With PBEsol, we obtain for the (10-11) surface plane of In2Ti3 (space group R-3m) (3.9-Å-thick slab) a magnetic moment of 0.6 μB/atom.
Calculations on NbRh3Ti2 (space group P4/mmm) with HSE06 (remark: doubtful: it includes the strain energy of another functional's geometry) yield a formation energy of -0.8 eV/atom.
With rev-vdW-DF2, we obtain for AuBaSn3 (space group I4mm) a density of states within about 0.4 eV of the Fermi level of 0.318 states/eV per atom.
Calculations on Ag4AlGaB2S8 (space group C2) with PBEsol (remark: doubtful: it relaxed to a cell whose proportions differ from the given one's by over 8%) yield a formation energy of -0.5 eV/atom.
Calculations on TiV2Ru (space group F-43m) with r2SCAN yield a calculated band gap of 0.0 eV.
With WC, we obtain for neutral interstitial Cu in HKO (space group P21/c) (calculated in a cell of 24 atoms) a net spin moment of the cell of 0.958 μB and a largest spin moment on one atom of 0.353 μB.
Calculations on a neutral Ga antisite on the Cu site in CuGa2InO4 (space group C2/m) (32-atom supercell, referenced to the pure elements) with PET-OMAD-S (machine-learned potential) yield a formation energy of -0.9 eV.
With SevenNet-0 (machine-learned potential), we obtain for AgPd2RhSc4 (space group R-3m) a bulk modulus of 102 GPa.
Calculations on the (010) surface of Cd2HgSeTe2 (space group Cm) (6.8 Å film) with PBEsol yield an electron affinity of 4.0 eV.
Calculations on the (101) surface plane of Rh5Sc4Zr (space group P4/mmm) (12.4-Å-thick slab) with r2SCAN yield a mean distance to the nearest neighbour of 2.669 Å, a distance between the film's outermost nuclei of 11.71 Å and a shortest distance between two atoms of 2.520 Å.
Calculations on Ge5O24SiZn12 (space group P1) with rigid-ion Morse (force field) (remark: doubtful: the cell isn't fully relaxed) yield a bulk modulus of 127 GPa.
Calculations on a Pd atom occupying a Cu lattice site (site 1 of 4) in Ag3Cu4Pt (space group Pmm2) (25% Pd doping) with r2SCAN yield a lattice constant a of 3.948 Å, a lattice constant b of 3.834 Å, a lattice constant c of 7.746 Å, a mean distance from the doped site to its 12 nearest neighbours of 2.734 Å and a change in volume per atom of 3.284 %.
Calculations on a neutral Hf antisite on the Zr site (site 1 of 2) in C4HfMoZr2 (space group R3m) (32-atom supercell, referenced to the pure elements) with HSE06 (remark: doubtful: it includes the strain energy of another functional's geometry) yield a formation energy of -0.1 eV.
Calculations on HgS4Se2Zn5 (space group P1) with LAK yield a calculated widest gap near the Fermi level of 1.714 eV and a calculated gap between filled and empty levels of 1.714 eV.
With LDA, we obtain for a neutral Cl monovacancy in BiCl6CsMn (space group P312) (calculated in a cell of 27 atoms) a largest spin moment on one atom of 4.768 μB.
Calculations on the (100) surface plane of Al2Ni (space group Immm) (4.7-Å-thick slab) with vdW-DF-cx yield a work function of 4.3 eV.